| Formula | Space group | Functional | Result |
|---|---|---|---|
| MgAl2SiP4 | I-42m | r²SCAN+rVV10 | bulk modulus 87 GPa |
| HgS2 | C2/c | r2SCAN | volume 26.0 Å³ per atom |